Calculated properties

With HISS, we obtain for TiRuFeGe [F-43m] (+3% uniaxial strain along [001]) a calculated band-gap energy of 1.62 eV.
Calculations on CaRh2B2 [Fddd] with AM05 yield a calculated band-gap energy of 0.00 eV.
With DFT-LDA, we obtain for ScAu3Al2 [P4/mmm] a calculated band-gap energy of 0.00 eV.
With GW (G0W0@r2SCAN), we obtain for Li2PbGeSe2S2 [Fmm2] (remark: doubtful: the result may have an error that comes from the set-up or the analysis) a calculated band-gap energy of 2.64 eV.